First-principles data

| Formula | System | Functional | Remark | Net Si growth per cycle (200 °C) [atoms/nm²] | Net Ta growth per cycle (200 °C) [atoms/nm²] |
|---|---|---|---|---|---|
| thermal ALD process for TaSi$_{2}$ with TaCl$_{5}$ as the first precursor and SiH$_{3}$CH$_{3}$ as the second reactant on Si-terminated TaSi$_{2}$(10-12) | doses: 10 Pa for 2 s then 100 Pa for 10 s, with 5 s purges | a mean-field microkinetic model on RPBE//rev-vdW-DF2 (worse than guessing on published processes) | this model missed its lab check; some by-products' volatility is assumed; saturation is unsure, as dense layers rebuild the surface; no growth of TaSi2, with solid TaC favoured; that may be false, as this functional puts deposition too far uphill; not yet steady | 0.0076 | 0.00 |